Calculated properties

Crystal & Case & Method & Remark & Log10 of the uptake rate on W(110) over that on SiO2 (150 °C) & Log10 of the uptake rate on W(110) over that on SiO2 (250 °C) \\
\hline
bare W(110) vs. a-SiO$_2$ (4.1 OH/nm²) & initial uptake of HfCl4 after the inhibitor 1,2,4-triazole (100 Pa; a layer with a one-molecule gap in each cell wherever it stays), 10 Pa precursor partial pressure & transition-state theory on optB88-vdW//r²SCAN+rVV10 (no better than guessing on published processes) & r2SCAN+rVV10 missed its lab check on sticking probabilities; first steps on ideal surfaces, not a film's selectivity; one patch of a glass that a learned potential made; the slab has a lower form; this approach missed its lab check on selectivity; uptake on W(110) may be too high & 0.0 & 0.0 \\